HSEsol gives rhombohedral LiRhSe₂ (R3̄m) an E_onset (α = 10 μm⁻¹) of 1.979 eV, a reflectivity at 589 nm of 44.42 %, a refractive index at 589 nm of 4.808, an extinction coefficient at 589 nm of 0.934, a refractive index at 193 nm of 2.126 and an extinction coefficient at 193 nm of 0.944.